DFT results

The band of the rock of CH3 bonded to Si (mixed with the torsion of OH bonded to Si; the 3rd highest in wavenumber of 3 such; 3 modes per cell) at the reacting site after the step O-H* + SiMe3(NMe2) → O-SiMe3* + HNMe2 on β-Si3N4(0001) covered with OH (6.0 nm⁻²) and NH (6.0 nm⁻²) (1.5 nm² cell) was studied in r²SCAN+rVV10 (remark: such values missed their lab check in r2SCAN+rVV10; the product may have lower forms; less sure, as it couples to atoms that were held), where its harmonic band position averaged over modes with intensities as weights equals 674 1/cm and its harmonic frequency of the deuterated isotopologue (D replacing H) equals 510 1/cm.